DFT results

Within HSE06 on r2SCAN geometries, an O atom (bonded to 2 In, 1 Ga and 1 Zn; 3.33 Å from the defect) at interstitial H (charge +1; as a hydroxyl; nearest metals Ga at 2.5 Å, Zn at 2.5 Å, Zn at 2.7 Å, Ga at 2.8 Å and Ga at 3.0 Å) in a-InGaZnO$_{4}$ (remark: such values missed their lab check; a learned potential made the glass; includes a lasting rearrangement of the glass) is found to have a ¹⁷O NMR quadrupolar coupling parameter C_Q of -3.03 MHz.